| formula | symmetry | system | functional | remark | substitutional energy [eV] |
|---|---|---|---|---|---|
| hexagonal SrCu₃Si₂ | P6₃/mmc | Ge_{Si} defect, 1 of 12 replaced | r2SCAN meta-GGA | - | 0.0 |
| cubic Nb₃Ir | Pm-3n | Cu_{Ir} defect, 1 of 8 replaced | r²SCAN+rVV10 | - | 2.3 |
| Ta3Nb3W2C4 | P3m1 | B substituting for C (next to 3 Nb and 3 W), 1 in 16 | r2SCAN meta-GGA | - | 0.1 |
| orthorhombic CuGeO₃ | - | Li_{Ge} defect, 1 of 6 replaced | HSE06 hybrid DFT | not the ground state; doubtful: it includes the strain energy of another functional's geometry | 5.6 |
| CuNb₂Se₆ | - | Sb_{Se} defect (site 2 of 3) in a sheet, 1 of 18 replaced | DFT (PBEsol) | - | 1.4 |
| trigonal Pd₆NiAu₂Sn₆ | P3m1 | Ga_{Sn} defect (site 4 of 6), 1 of 18 replaced | HSE06 hybrid DFT | doubtful | -0.4 |
| cubic BN | F-43m | Hg_{B} defect, 1 of 27 replaced | MACE-MPA-0 (machine-learned potential) | - | 11.8 |
| hexagonal ordered InSe₀.₇₅S₀.₂₅ | P6₃mc | As_{S} defect, 1 of 6 replaced | DFT-LDA | doubtful: it includes the strain energy of another functional's geometry | 1.7 |
| cubic BaIr₂ | P4₃32 | Si_{Ir} defect, 1 of 16 replaced | r2SCAN meta-GGA | - | -0.9 |
| Ga4AlP2Sb3 | R3m | Zn substituting for Ga (site 3 of 4), 1 in 16 | DFT (PBEsol) | - | 0.2 |
| orthorhombic TiWCoPt | Pmmm | Pb_{Pt} defect, 1 of 8 replaced | r2SCAN meta-GGA | - | 2.8 |
| tetragonal MgLaSn₂ | I-42m | Zn_{Mg} defect, 1 of 8 replaced | PET-OMat-S (machine-learned potential) | - | 0.4 |
| hexagonal LiBaBi | P6₃/mmc | Sb_{Bi} defect, 1 of 8 replaced | r²SCAN+SOC | doubtful: it includes the strain energy of another functional's geometry | -0.4 |
| Zr2VSe6 | - | Sb substituting for Se in a sheet, 1 in 24 | r2SCAN meta-GGA | doubtful: it includes the strain energy of another functional's geometry | 1.7 |
| tetradymite-type Bi₂Se₂Te | - | Li_{Bi} defect, 1 of 14 replaced | PET-OMat-S+D3(BJ) (machine-learned potential) | - | -0.4 |
| rhombohedral Ba₂BiTaO₆ | R-3 | Lu_{Ta} defect, 1 of 4 replaced | DFT (PBEsol) | doubtful | 2.4 |
| monoclinic SrP₂ | P2₁/c | Sb_{P} defect (site 2 of 3), 1 of 24 replaced | DFT (PBEsol) | - | 0.6 |
| triclinic LaO₂ | P-1 | Cl_{O} defect (site 3 of 3), 1 of 18 replaced | DFT (PBEsol) | - | -0.5 |
| trigonal ordered Sn₁.₅Si₅.₅C | P3m1 | Ge_{Sn} defect (site 1 of 3), 1 of 9 replaced | DFT (PBEsol) | - | -0.8 |
| monoclinic NaAuO₂ | P2₁/m | Li_{Na} defect, 1 of 8 replaced | rev-vdW-DF2 | doubtful: it includes the strain energy of another functional's geometry | 0.1 |
| MoPt2-type WPt₂ | - | Ir_{Pt} defect, 1 of 18 replaced | PET-MAD-S 1.6 (machine-learned potential) | - | 0.2 |
| Ca2Mg5As3N2 | I4/mmm | Sn substituting for As (12-fold site), 1 in 12 | HSE06 hybrid DFT | - | 1.1 |
| cubic ZnPo | F-43m | Ga_{Zn} defect, 1 of 16 replaced | HSE06 hybrid DFT | doubtful: the cell isn't fully relaxed | 1.1 |
| monoclinic Sr₂MoO₅ | C2/m | Rb_{Sr} defect (6-fold site), 1 of 8 replaced | HSE06 hybrid DFT | - | 4.3 |
| rhombohedral PtAgCu₅Al | R3m | Mg_{Ag} defect, 1 of 4 replaced | DFT (PBEsol) | - | -1.1 |
| YbCdGe | P31m | Zn substituting for Cd, 1 in 9 | MACE-MPA-0 (machine-learned potential) | - | 0.0 |
| Cu4NiSi2S7 | P1 | Ga substituting for Si, 1 in 4 | HSE06 hybrid DFT | doubtful: it includes the strain energy of another functional's geometry | 0.5 |
| monoclinic BaCa₂Mg₉ | C2/m | Sn_{Mg} defect (site 2 of 3), 1 of 27 replaced | HSE06 hybrid DFT | doubtful: it includes the strain energy of another functional's geometry | -0.8 |
| Si11C3 | Cm | As substituting for Si (site 7 of 11), 1 in 33 | r²SCAN+SOC | doubtful: it includes the strain energy of another functional's geometry | 0.1 |
| geikielite (MgTiO₃) | R-3 | Y_{Ti} defect, 1 of 8 replaced | DFT (PBEsol) | - | 2.7 |
| hexagonal Pt₃In₂ | P6₃/mmc | Ge_{Pt} defect, 1 of 24 replaced | optB88-vdW | doubtful: it includes the strain energy of another functional's geometry | 1.3 |
| orthorhombic CaY₂Se₄ | Imma | Bi_{Se} defect (4-fold site), 1 of 32 replaced | DFT (PBEsol) | - | 3.3 |